At the DFT-r2SCAN level, the (110) surface of Pt2Ni3Al5 (P2/m, no. 10) (8.2 Å thick layer) shows a density of states within about 0.2 eV of the Fermi level of 0.508 states/eV per atom.